Ir1 La2 O6(100) (space group P2₁/c) by r2SCAN -> E_surf 0.69 J m-2
Ca2 N3 V1(010) (space group C2/c) by r2SCAN+rVV10 -> E_surf 1.09 J m-2
Lu2 O6 U1(013) (space group P2/c) by r2SCAN -> E_surf 0.94 J m-2
Sc6OsO12 (space group R-3), (0001) surface by r2SCAN -> E_surf 0.86 J m-2
beta-Bi₂O₃(001) by r2SCAN -> E_surf 0.39 J m-2
Fe4 Nb4 Si7(100) (space group I4/mmm) by r2SCAN -> E_surf 2.16 J m-2
In3 Se4(111) (space group Fd3̄m), another termination by r2SCAN+rVV10 -> E_surf 0.22 J m-2
NbCuSi2 (space group P4/nmm), (112) surface by r2SCAN -> E_surf 2.00 J m-2
Ga2 Nb3(201) (space group P4/mbm) by r2SCAN -> E_surf 2.33 J m-2
P2 Sc3 Te1(101̄2) (space group P6₃/mmc) by r2SCAN -> E_surf 1.09 J m-2
Mn3Ta2O8 (space group I41/a), (121) surface by r2SCAN+U (remark: perhaps lowered by a distortion) -> E_surf 0.96 J m-2
Mn3 Si1(001) (space group I4/mmm) by r2SCAN -> E_surf 2.05 J m-2